DFT results

formula; case; method; remark; peak cross-section of the O K-edge absorption (1st of 3 peaks) [Mb]; peak cross-section of the O K-edge absorption (2nd of 3 peaks) [Mb]; peak cross-section of the O K-edge absorption (3rd of 3 peaks) [Mb]
a-InGaZnO₄ at a low density of 5.24 g/cm³; O atom (neighbours Zn at 1.93 Å (which has 4 O), In at 2.10 Å (6 O), Zn at 2.11 Å (5 O), In at 2.16 Å (5 O)), defect-free, quenched sample 2, 1 eV broadening, energy scale calibrated to ZnO's measured peak; r2SCAN with a full core hole; "not checked against measurements; a learned potential made the glass"; 0.99; 0.89; 0.72